DFT results

Q: What does HSE06 give for rhombohedral MgMn$_{2}$F$_{6}$ (0001) (#148) (10.1 Å film)?
A: The computed electronic band gap is 5.17 eV.

Task: estimate the r2SCAN+SOC result for a neutral Rh-on-Mg antisite in MgRh2Zn (P4/mmm) (32-atom cell, from the pure elements).
Answer: formation energy 1.58 eV

Q: What does HSE03 give for the (100) surface of LaHfNbN3 (P21/m) (16.7 Å film)?
A: The computed electronic band gap is 0.00 eV.

Task: estimate the HSE06 result for orthorhombic ordered SrAg$_{2}$Te$_{1.5}$S$_{0.5}$ (#38).
Answer: average volume per atom 26.5 Å³ per atom

Task: estimate the SCAN0 result for Sc$_{Zr}$ (site 2 of 2) in monoclinic Sr$_{2}$Zr$_{3}$O$_{8}$ (#12) (1 in 6).
Answer: total magnetic moment per cell 1 μB and maximum local spin moment 0.280 μB

Task: estimate the PBEsol result for rhombohedral ordered Mg$_{0.2}$Cd$_{0.4}$Hg$_{0.4}$Te (11-20) (#160) (9.2 Å film).
Answer: surface energy 0.24 J/m²

Task: estimate the r2SCAN+D3(BJ)-ATM result for the (10-10) surface of Sc4Ag2InAl (R-3m) (5.6 Å film).
Answer: work function 3.70 eV

Task: estimate the HSE06 result for neutral Vac$_{Ge}$ (site 1 of 2) in tetragonal ZrGe$_{5}$N$_{8}$ (#82) (28-atom cell, from the pure elements) (remark: doubtful: it includes the strain energy of another functional's geometry).
Answer: formation energy 8.28 eV

Task: estimate the r2SCAN+rVV10 result for orthorhombic CaSn$_{2}$S$_{5}$ (#59).
Answer: electron effective mass 0.32 mₑ

Task: estimate the PBEsol result for the (10-10) surface of La3FeAl3Si2 (P-62m) (18.3 Å film).
Answer: work function 2.97 eV

Task: estimate the HSE06 result for neutral Co$_{Ti}$ (11-fold site) in trigonal Ti$_{6}$CoS$_{2}$ (#157) (27-atom cell, from the pure elements) (remark: doubtful: it includes the strain energy of another functional's geometry).
Answer: formation energy 2.34 eV

Task: estimate the r2SCAN result for Zn substituting for Cu in Ni3Cu (C2/m) (1 in 9) (remark: doubtful).
Answer: total magnetic moment per cell 17.76 μB

Q: What does mBEEF give for CsCl-type LaTl?
A: The mean density of states in a window of roughly ±0.2 eV centred on E$_{F}$ is 0.787 states/eV per atom and the mean carrier speed at the Fermi energy is 3.556 10⁵ m/s.

Task: estimate the r2SCAN result for trigonal WTiSiC$_{3}$ (#156).
Answer: formation energy per atom 0.02 eV atom⁻¹

Task: estimate the PET-OMat-S (machine-learned potential) result for In$_{Ge}$ (4-fold site) in tetragonal Sr$_{2}$ScIr$_{4}$Ge$_{3}$ (#115) (1 in 12).
Answer: substitutional energy 0.13 eV

Q: What does rev-vdW-DF2 give for neutral Vac$_{Pd}$ (site 5 of 5) in tetragonal Pd$_{12}$AuIn$_{3}$ (#123) (32-atom cell, from the pure elements) (remark: doubtful: it includes the strain energy of another functional's geometry)?
A: The formation energy is 1.03 eV.

Task: estimate the HSE06 result for tetragonal ordered Hf$_{2}$Sn$_{0.5}$Ge$_{0.5}$ (101) (#124) (6.3 Å film).
Answer: work function 3.56 eV

Q: What does PBEsol give for trigonal BaTaSbO$_{6}$ (#149)?
A: The average volume per atom is 15.7 Å³ per atom.

Q: What does PBEsol give for RuNi3InSi7 (P1) (close pair)?
A: The d$_{min}$(In–In) is 2.781 Å.

Q: What does PBEsol+DMFT give for In$_{Mo}$ (next to 1 S, 2 Se and 3 Te) in monoclinic Mo$_{3}$S$_{2}$SeTe$_{3}$ (#8) (1 in 15)?
A: The long-time d-shell moment in the paramagnet (maximum over sites) is 0.350 μB and the instantaneous d-shell moment (maximum over sites) is 1.802 μB.

Task: estimate the HSE06 result for double perovskite Ba$_{2}$MgMoO$_{6}$.
Answer: speed of sound (longitudinal, polycrystalline) 6.248 km/s, isotropic aggregate V$_{S}$ 3.610 km/s and elastic-constant Debye temperature T$_{D}$ 505.3 K

Q: What does HSE06 give for tetragonal Hf$_{2}$VC$_{3}$ (110) (#139) (9.0 Å film)?
A: The work function is 3.68 eV.

Q: What does HISS give for rhombohedral ordered Cd$_{0.2}$Zn$_{0.8}$Se$_{0.4}$Te$_{0.6}$ (11-20) (#160) (8.4 Å film)?
A: The electron affinity is 3.36 eV.

Q: What does PBEsol give for hexagonal Al$_{2}$C (10-10) (#194) (13.5 Å film)?
A: The mean density of states in a window of roughly ±0.2 eV centred on E$_{F}$ is 0.073 states/eV per atom.